Computed values

| Crystal | Symmetry | System | Method | Remark | Result |
|---|---|---|---|---|---|
| the gas-phase ion-pair formation e⁻ + AsO2(OH) → AsO(OH)⁺ + O⁻ + e⁻ | - | - | CCSD(T)//ωB97X-D3(BJ) | not checked against measurements | thermodynamic threshold (T = 0 K) 12.25 eV |
| β-Ga2O3 | C2/m | Fe on Ga's site, on the 4i site with 6 O neighbours at a mean 2.00 Å | DD-RSH-CAM | the carriers may be the host's own; a charge may not be stable; this method missed its lab check on levels | free-to-bound emission linewidth at 300 K (electron capture in charge state +3) 0.68 eV |
| Ir | Fm-3m | freestanding (110) thin film (t = 1.09 nm), thickness: 8 atomic layers, top-side adsorbate: ordered Cl at 9.5 atoms/nm², temperature: 300 K, transport direction: [1-10], partitioning: atomic-sphere projection | DFT (r2SCAN) | magnetic here, unlike the bulk, perhaps spuriously; functionals differ widely on its moments; the adsorbed atoms are so close that they probably repel and overlap | ballistic conductance projected onto layer 6 from the top, normalized to the total 9.1 %; ballistic conductance projected onto layer 7 from the top, normalized to the total 13.0 %; ballistic conductance projected onto layer 8 from the top, normalized to the total 15.6 % |
| Ca2Os3B5 | C2 | r²SCAN geometry, b < c < a setting | r2SCAN + SOC + Boltzmann transport with a constant mean free path | not checked against measurements | transverse orbital magnetoresistance Δρ/ρ at Bλ = 100 T nm (averaged over three axes) 0.85 %; transverse orbital magnetoresistance Δρ/ρ at Bλ = 1000 T nm (averaged over three axes) 24 %; orbital LMR at B × MFP = 100 T nm (mean of three axes) 0.69 %; orbital LMR at B × MFP = 1000 T nm (mean of three axes) 25 % |
| CHCHCHC(CH)CHC + O → CCHCHC(CH)CHC + OH reaction with all species adsorbed on Rh(111) | - | - | harmonic transition-state theory on RPBE//rev-vdW-DF2 | - | log10 of the forward rate constant in s⁻¹ at 200 °C, per site at unit coverages -1.3; log10 of the forward rate constant in s⁻¹ at 300 °C, per site at unit coverages 1.3; log10 of the forward rate constant in s⁻¹ at 400 °C, per site at unit coverages 3.1; common logarithm of the rate constant of the back reaction in s⁻¹ per site, at 300 °C and unit coverages 2.5 |
| slab model of the orthorhombic Pca21 ZrO2 (101) surface (free-standing, 12 cation layers) | - | P along [001], double-sided H2O adsorption (3 per face) with 1 H⁺ removed at P+ and re-adsorbed at P−, all per 37 Å² cell | r2SCAN on r2SCAN+rVV10 geometries | not checked against measurements; rough, as the bare film leaves this phase | E_ads(H2O) per cell vs. the bare slab (negative = favourable) -9.230 eV |
| a-InZnO (In:Zn = 5:1) | - | O atom (bonded to 3 In and 1 Zn; 3.01 Å from the defect) at an O vacancy (charge 0; the missing O was bonded to 3 In; nearest metals In at 1.9 Å, In at 2.5 Å, In at 2.5 Å, In at 3.1 Å and In at 3.3 Å) | LAK on r2SCAN geometries | such values missed their lab check; a learned potential made the glass; it may ionize in a larger cell | C_Q (e²qQ/h) of ¹⁷O -2.57 MHz |
| Co(tmeda)Cl2 adsorbed on Al/Co-terminated CoAl(110) | - | tmeda: tetramethylethylenediamine | rev-vdW-DF2 | this method missed its lab check on binding energies; some starts fell apart, so it may be short-lived | G_ads (harmonic), 10 Pa, 200 °C -0.56 eV; G_ads (harmonic), 10 Pa, 300 °C -0.25 eV; G_ads (harmonic), 10 Pa, 400 °C 0.05 eV |
| amorphous mixed oxide of indium, gallium and zinc in the atomic proportions 2:1:1 | - | O atom (bonded to 1 In, 1 Ga and 1 Zn; 3.97 Å from the defect) at an O vacancy holding one H (charge +1; as H on metal; the missing O was bonded to 1 Ga and 2 Zn; nearest metals Ga at 1.9 Å, Zn at 2.0 Å, Zn at 2.8 Å, Zn at 3.0 Å and Zn at 3.3 Å) | LAK on r2SCAN geometries | such values missed their lab check; a learned potential made the glass | C_Q (e²qQ/h) of ¹⁷O 4.80 MHz |
| chlorine-covered silicon (001) 2×1 surface | - | reaction GeCl2(g) + Cl* → GeCl3* (insertion in a surface bond) at a surface Ge atom next to Ge, slab model with a 2.36 nm² lateral cell | ωB97M-V//r2SCAN+rVV10 with a CCSD(T) cluster correction | not checked against measurements | binding energy before reaction (negative if bound) -0.38 eV; energy change on going from the separated reactants to the product -0.77 eV |
| ZrO2 in the tetragonal P42/nmc structure with Sc replacing 6.25% of the cations, charge-balanced by vacancies on 1.56% of the O sites | - | epitaxial constraint: polar phase (111), biaxial strain +2%, orientation of lowest energy for this phase, 1 SQS, Zr30Sc2O63 | r2SCAN+rVV10 | the tetragonal cell is distorted, and is tetragonal only on average | mass density 5.826 g/cm³; effective phonon frequency of the polar modes 251 cm⁻¹ |
| CH3CH* dissociation to CH3C* + H* at the (111) surface of platinum | - | - | rev-vdW-DF2 | - | C-H bond length in the transition state (breaking bond) 1.29 Å; modulus of the imaginary harmonic frequency of the transition structure on a rigid slab 42 cm⁻¹; Q_ads^TS (Bader, net) -0.02 e; ZPE(TS) − ZPE(reactant state) -0.08 eV |
| gaseous ZnCl(NEt2) | - | - | PBE0-D3(BJ) | - | μ 2.65 D; HOMO level -6.04 eV; calculated HOMO-LUMO energy gap 5.47 eV; zero-point vibrational energy 365.2 kJ mol⁻¹; standard molar entropy at 298 K 412 J/(mol K); harmonic vibrational frequency of the most intense IR band 2956 cm⁻¹ |
| Al3Ti | I4/mmm | V_Al, Al(4d) site in the D0_22 phase | PBEsol + defect scattering theory | not checked against measurements | average residual resistivity per at.% over crystal directions, dilute limit 19.1 μΩ cm per at.% |
| amorphous In-Ga-Zn oxide (In:Ga:Zn = 2:2:1) | - | In atom (bonded to 6 O; to 5 O without the defect; 2.60 Å from the defect) at interstitial H (charge -1; as a hydroxyl; nearest metals Zn at 2.2 Å, In at 2.5 Å, In at 2.6 Å, Ga at 2.7 Å and Zn at 2.7 Å) | HSE06 on r2SCAN geometries | such values missed their lab check, which had only other elements; a learned potential made the glass; metals trap two of the electrons, and in HSE06 such forms are almost never as stable as charge +1; includes a lasting rearrangement of the glass | ¹¹⁵In NQCC (C_Q) -195 MHz |
| the gas-phase dissociation SiF3(dmp)⁺ (rearranged) → SiF3 + dmp⁺ (rearranged) | - | dmp: 3-dimethylaminopropyl | ωB97M-V//ωB97X-D3(BJ) | not checked against measurements | D(0 K) 1.52 eV |
| reaction H2* + F* → HF* + H* on Al-terminated RuAl(100) | - | - | harmonic transition-state theory on r2SCAN+rVV10//rev-vdW-DF2 | the same calculation in rev-vdW-DF2 missed its lab check on barriers | log10 of the forward rate constant in s⁻¹ at 200 °C, per site at unit coverages -6.9; log10 of the forward rate constant in s⁻¹ at 300 °C, per site at unit coverages -3.8; log10 of the forward rate constant in s⁻¹ at 400 °C, per site at unit coverages -1.6 |
| CCC adsorbed on Si-terminated Mo3Si(110) | - | - | r2SCAN+rVV10//rev-vdW-DF2 | the same calculation in rev-vdW-DF2 missed its lab check | formation energy with CH4(g) and H2(g) as reference states 6.12 eV |
| gaseous ZrCl2I | - | name: dichloroiodozirconium | PBE0-D3(BJ)//ωB97X-D3(BJ) | - | vertical ionization potential 7.83 eV |
| the aqueous cleavage of the Si-O bond of SiF3-OB(OH)2 (a cluster model of borosilicate glass) by HF with H3O⁺ | - | 3 further explicit waters, etchant at 1 mol/L, its parts already together, an alternative to the lowest path found, associative path | ωB97M-V/SMD//B3LYP-D4 | this method missed its lab check | Gibbs energy of activation at 25 °C taken as the largest increase from the reactants or any preceding minimum 45.2 kJ mol⁻¹ |
| LaF3(0001) surface | - | reaction La* + F* + H2O(g) → La(OH)* + HF(g) at a top La atom (originally bonded to 9 F), periodic surface cell, 1.33 nm² in area | ωB97M-V//r2SCAN+rVV10 | not checked against measurements | reaction energy of the ligand's uptake 0.56 eV |
| stepped 4H-SiC(000-1) surface with bilayer steps, H-terminated except at the reaction site | - | reaction H(g) + SiH3* → SiH2* + H2(g) (abstraction by a radical) at a surface Si atom at a step's edge, co-adsorbed H on an adjacent Si, slab supercell with 2.62 nm² surface area per side | rev-vdW-DF2//r2SCAN+rVV10 | not checked against measurements | energy change on going from the separated reactants to the separated products -0.95 eV; reaction energy to the adsorbed product state, referenced to the separated reactants, before desorption -1.00 eV; energy of desorption of the gaseous product 0.05 eV |
| baddeleyite-type HfO2 | - | Ru_i | DD-RSH-CAM | a lower state may be missing; less sure for a partly filled d or f shell; an unsure finite-size correction; the carriers may be the host's own; a charge may not be stable; this method missed its lab check | (5+/4+) charge transition level above the VBM 0.39 eV; (5+/4+) charge transition level below the CBM 6.40 eV |
| β-Si3N4 | - | Ge_Si–V_N pair, charge -1, on the N site with 3 Si at 1.73 to 1.74 Å, atom: N with 2 Si at 1.69 to 1.70 Å and 1 Ge at 1.89 Å, 1.9 Å from the defect | r2SCAN ΔSCF | such values missed their lab check | ΔE_B(N 1s) relative to the same site in the perfect lattice -1.09 eV; N 1s core-level shift with respect to the site-averaged pristine bulk value -1.39 eV; N 1s initial-state CLS vs. the equivalent site in defect-free bulk -0.75 eV; final-state contribution to the N 1s core-level shift relative to the same site in the perfect crystal -0.34 eV |